* S_Si substitutional defect at the coincidence-site interface of tetragonal-phase WSi2(110) and Ta-terminated WC-structured TaN(0001), one solute atom per 0.71 nm², matched at 4:9 surface cells, rotated by 0.2°, TaN strained by 3.1% and 2.3%: DFT-r2SCAN (remark: not checked against measurements; an idealized interface, with no sites tried inside the TaN; the host has moments that may be an artifact; the conductor would break within itself first) free-surface segregation energy from a substitutional site in bulk WSi2 (negative if bound) (solute on the WSi2 fracture surface) -3.14 eV